Simulation summary

intermetallic HfNb2Mo [#225]
functional: DFT (r2SCAN)
formation enthalpy: 0.06 eV atom⁻¹

chalcopyrite copper aluminum disulfide
functional: DFT (r2SCAN)
formation enthalpy: -0.98 eV atom⁻¹

KSr(CO3)F (potassium strontium carbonate fluoride) [#187]
functional: DFT (r2SCAN)
formation enthalpy: -2.60 eV atom⁻¹

strontium manganese hafnium oxide (Sr2MnHfO6) [#87]
functional: r²SCAN+U
formation enthalpy: -3.15 eV atom⁻¹

Cd4Se3S [Pmn21]
functional: r²SCAN+rVV10
formation enthalpy: -0.74 eV atom⁻¹

aluminum tantalum oxide (AlTa2O6) [#65], nonmagnetic calculation
functional: hybrid DFT (HSE06)
formation enthalpy: -2.90 eV atom⁻¹

strontium palladium phosphide (Sr3Pd2P3) [#63]
functional: DFT (r2SCAN)
formation enthalpy: -1.12 eV atom⁻¹

molybdenum beryllium carbide (Mo4BeC2) [#63]
functional: DFT (r2SCAN)
formation enthalpy: -0.11 eV atom⁻¹

intermetallic Tb2RuPt [#123]
functional: r²SCAN+rVV10
formation enthalpy: -0.88 eV atom⁻¹

CaBi2 [Cmcm]
functional: r²SCAN+rVV10
formation enthalpy: -0.64 eV atom⁻¹

double perovskite tricalcium tungstate
functional: HSEsol
formation enthalpy: -2.93 eV atom⁻¹
lab value: formation enthalpy -2930.5 kJ/mol (298 K)

CsLi6NbO6 [R-3m]
functional: hybrid DFT (HSE06)
formation enthalpy: -2.17 eV atom⁻¹

ScHf5N5 [C2/m]
functional: DFT (r2SCAN)
formation enthalpy: -1.82 eV atom⁻¹

intermetallic Sr4CdTl3 [#139]
functional: r²SCAN+rVV10
formation enthalpy: -0.49 eV atom⁻¹

H1 La2 N5 W2 [#38]
functional: DFT (r2SCAN)
formation enthalpy: -1.12 eV atom⁻¹

platinum aluminum phosphide (Pt5AlP) [#123]
functional: DFT (r2SCAN)
formation enthalpy: -0.66 eV atom⁻¹

holmium tantalum oxide (HoTa3O9) [#11]
functional: r²SCANh
formation enthalpy: -3.34 eV atom⁻¹

AlB2-type titanium diboride
functional: DFT (r2SCAN)
formation enthalpy: -1.12 eV atom⁻¹
lab value: formation enthalpy -70 kcal/mol (298 K)

silver copper aluminum selenide (AgCuAl2Se4) [#82]
functional: DFT (r2SCAN)
formation enthalpy: -0.74 eV atom⁻¹

intermetallic YIr2Ga2 [#129]
functional: DFT (r2SCAN)
formation enthalpy: -0.81 eV atom⁻¹

zirconium tin oxide (Zr3SnO8) [#42]
functional: r²SCAN+rVV10
formation enthalpy: -3.30 eV atom⁻¹

K1 La1 Na1 Nb1 O5 [#129]
functional: DFT (r2SCAN)
formation enthalpy: -2.93 eV atom⁻¹

Cu2 Mg1 S2 Se2 Si1 [#31]
functional: hybrid DFT (HSE06)
formation enthalpy: -0.76 eV atom⁻¹

Ag1 Cu2 S4 Sb1 [#121]
functional: optB86b-vdW
formation enthalpy: -0.20 eV atom⁻¹

intermetallic Zr4In5 [#139]
functional: DFT (r2SCAN)
formation enthalpy: -0.36 eV atom⁻¹

AlTe (aluminum monotelluride) [#160]
functional: HSE06+D3
formation enthalpy: -0.39 eV atom⁻¹

FeSi-type ruthenium monosilicide [#198]
functional: r²SCANh
formation enthalpy: -0.78 eV atom⁻¹
lab value: RuSi (phase not stated): formation enthalpy -84.5 kJ/mol (298 K)

Mg2 P4 Si1 Sn1 [#82]
functional: r²SCAN+rVV10
formation enthalpy: -0.46 eV atom⁻¹

AgCd2InS4 [Pmn21]
functional: r²SCAN+rVV10
formation enthalpy: -0.67 eV atom⁻¹

hafnium zirconium nitride (HfZr2N) [#71]
functional: DFT (r2SCAN)
formation enthalpy: -1.02 eV atom⁻¹

lithium zinc indium sulfide (LiZn2InS4) [#121]
functional: r²SCAN+rVV10
formation enthalpy: -1.04 eV atom⁻¹

Cd1 In1 P1 S1 [#160]
functional: HSE06+D3
formation enthalpy: -0.51 eV atom⁻¹